Compound; Symmetry; Functional; Remark; Result
ordered Ga0.4Al0.6P0.6As0.4; Imm2, no. 44; PET-OMAD-S (machine-learned potential); without LO-TO splitting; highest-frequency Γ mode without LO–TO splitting 423 cm⁻¹
Pt1 Se6 Sn2; R-3, no. 148; rVV10; -; heat of formation -0.4 eV per atom
Hf3 N3 Ta1; R3m, no. 160; SevenNet-0 (machine-learned potential); without LO-TO splitting; highest-frequency Γ mode without LO–TO splitting 501 cm⁻¹
ordered Sn0.2Ge0.7Si0.1; Imm2, no. 44; BLYP; -; average volume per atom 28 Å³ per atom
MgLaCu2; P63/mmc; GGA-PBEsol; -; heat of formation -0.1 eV per atom
Al1 Cu1 Ni1 Zr1; P63mc, no. 186; rVV10; -; calculated band gap 0.0 eV
Hg1 Lu1 O2 Y1; I4mm, no. 107; HSE; without LO-TO splitting; highest-frequency Γ mode without LO–TO splitting 516 cm⁻¹
Al1 Ca1 In1 Te4; P4/nbm, no. 125; r²SCAN; -; heat of formation -0.9 eV per atom